Calculated properties

intermetallic YRhCu (space group #187) | r²SCAN | interband ε2 (0.5 eV) 30 | interband ε2 (0.75 eV) 28 | interband ε2 (1 eV) 37 | interband ε2 (1.25 eV) 23 | interband ε2 (1.5 eV) 21 | interband ε2 (2 eV) 26